Simulation summary

According to r²SCAN, Mo1 Nb1 V1 W1 (space group F-43m) has a ⟨V_Bader⟩(Nb) of 15.0 Å3, a ⟨V_Bader⟩(V) of 11.3 Å3, a ⟨V_Bader⟩(W) of 19.0 Å3 and a ⟨V_Bader⟩(Mo) of 17.3 Å3.